DFT results

bare W(110) versus amorphous SiO2 with 4.1 OH per nm², initial uptake of bis(cyclopentadienyl)dimethylhafnium after the inhibitor acetic acid (100 Pa; a layer with a one-molecule gap in each cell wherever it stays), precursor at 10 Pa by transition-state theory on optB88-vdW//r2SCAN+rVV10 (no better than guessing on published processes) (remark: r2SCAN+rVV10 missed its lab check on sticking probabilities; first steps on ideal surfaces, not a film's selectivity; one patch of a glass that a learned potential made; the slab has a lower form; this approach missed its lab check on selectivity; uptake on SiO2 may be too low; uptake on W(110) may be too low) → log10[uptake rate on W(110) / uptake rate on SiO$_{2}$] at 150 °C -45.0